formula  symmetry  functional  result  expt.
CsRbAu2O2  Amm2  r2SCAN+rVV10  electron effective mass mn* (density of states) 1.5 m₀; effective density of states at the conduction band edge at room temperature 4.8e+19 per cm³; E_CB2 − E_CB1 0.65 eV; valence-band hole effective mass 0.57 m₀; mdh* 2.7 m₀; Nv at room temperature 1.1e+20 per cm³  -
Ba2PdCrO6  P-3m1  r²SCAN  electron effective mass mn* (density of states) 1.6 m₀; effective density of states at the conduction band edge at room temperature 5.3e+19 per cm³; E(next same-spin CB) − E(lowest CB) 1.28 eV; spin splitting between the conduction band edges 1.24 eV; valence-band hole effective mass 5.5 m₀; mdh* 7.4 m₀  -
Li7NbO6  R3  r²SCAN  electron effective mass mn* (density of states) 9.3 m₀; effective density of states at the conduction band edge at room temperature 7.1e+20 per cm³; E_CB2 − E_CB1 0.04 eV; valence-band hole effective mass 2.2 m₀; mdh* 2.8 m₀; Nv at room temperature 1.2e+20 per cm³  -
La3UO7  Cmcm  r2SCAN+U  electron effective mass mn* (density of states) 7.2 m₀; effective density of states at the conduction band edge at room temperature 4.8e+20 per cm³; E(next same-spin CB) − E(lowest CB) 0.00 eV; spin splitting between the conduction band edges 0.14 eV; valence-band hole effective mass 38 m₀; mdh* 14 m₀  -
CsPaMoO6  Imma  r²SCAN  electron effective mass mn* (density of states) 2.0 m₀; effective density of states at the conduction band edge at room temperature 7.2e+19 per cm³; E_CB2 − E_CB1 0.04 eV; valence-band hole effective mass 3.1 m₀; mdh* 5.8 m₀; Nv at room temperature 3.5e+20 per cm³  -
gamma-eucryptite (LiAlSiO4)  -  r²SCAN  electron effective mass mn* (density of states) 0.50 m₀; effective density of states at the conduction band edge at room temperature 8.9e+18 per cm³; E_CB2 − E_CB1 2.22 eV; valence-band hole effective mass 6.8 m₀; mdh* 8.4 m₀; Nv at room temperature 6.1e+20 per cm³  -
K4PaU3O12  Im-3m  r2SCAN+U  electron effective mass mn* (density of states) 6.0 m₀; effective density of states at the conduction band edge at room temperature 3.7e+20 per cm³; E(next same-spin CB) − E(lowest CB) 0.00 eV; mdh* 47 m₀; Nv at room temperature 8.1e+21 per cm³; energy offset ΔE to the next same-spin valence band 0.00 eV  -
Ba2PaP3  C2/m  r2SCAN+rVV10  electron effective mass mn* (density of states) 0.74 m₀; effective density of states at the conduction band edge at room temperature 1.6e+19 per cm³; E_CB2 − E_CB1 0.33 eV; valence-band hole effective mass 1.1 m₀; mdh* 1.6 m₀; Nv at room temperature 4.9e+19 per cm³  -
AgSnVO5  C2/c  r²SCAN  electron effective mass mn* (density of states) 1.3 m₀; effective density of states at the conduction band edge at room temperature 3.8e+19 per cm³; E_CB2 − E_CB1 0.70 eV; valence-band hole effective mass 6.5 m₀; mdh* 12 m₀; Nv at room temperature 1e+21 per cm³  -
zinc monoselenide (ZnSe)  -  r²SCAN  electron effective mass mn* (density of states) 0.13 m₀; effective density of states at the conduction band edge at room temperature 1.2e+18 per cm³; E_CB2 − E_CB1 4.30 eV; valence-band hole effective mass 0.65 m₀; mdh* 2.0 m₀; Nv at room temperature 6.9e+19 per cm³  hole mass 0.6 m_e (zincblende, 300 K)
Sr3Ga10GeO20  C2/m  r²SCAN  electron effective mass mn* (density of states) 0.34 m₀; effective density of states at the conduction band edge at room temperature 4.9e+18 per cm³; E_CB2 − E_CB1 2.01 eV; valence-band hole effective mass 4.4 m₀; mdh* 8.9 m₀; Nv at room temperature 6.6e+20 per cm³  -
Eu2SF2  P-3m1  r²SCAN  electron effective mass mn* (density of states) 1.2 m₀; effective density of states at the conduction band edge at room temperature 3.2e+19 per cm³; E(next same-spin CB) − E(lowest CB) 1.83 eV; spin splitting between the conduction band edges 0.39 eV; valence-band hole effective mass 28 m₀; mdh* 22 m₀  -
Ba2Ga(OH)7  C2/c  r²SCAN  electron effective mass mn* (density of states) 0.44 m₀; effective density of states at the conduction band edge at room temperature 7.4e+18 per cm³; E_CB2 − E_CB1 1.31 eV; valence-band hole effective mass 11 m₀; mdh* 15 m₀; Nv at room temperature 1.5e+21 per cm³  -
CrSn3Br2Cl6  C2/m  r2SCAN+U+rVV10  electron effective mass mn* (density of states) 1.5 m₀; effective density of states at the conduction band edge at room temperature 4.8e+19 per cm³; E(next same-spin CB) − E(lowest CB) 0.69 eV; valence-band hole effective mass 1.6 m₀; mdh* 2.8 m₀; Nv at room temperature 1.1e+20 per cm³  -
Ba3Fe2TiO9  P-3m1  r2SCAN+U  electron effective mass mn* (density of states) 6.1 m₀; effective density of states at the conduction band edge at room temperature 3.8e+20 per cm³; E(next same-spin CB) − E(lowest CB) 0.31 eV; spin splitting between the conduction band edges 0.71 eV; valence-band hole effective mass 3.0 m₀; mdh* 1.9 m₀  -
RbLiAgBr3  P2_1/m  r2SCAN+rVV10  electron effective mass mn* (density of states) 0.41 m₀; effective density of states at the conduction band edge at room temperature 6.6e+18 per cm³; E_CB2 − E_CB1 1.47 eV; valence-band hole effective mass 3.4 m₀; mdh* 6.8 m₀; Nv at room temperature 4.4e+20 per cm³  -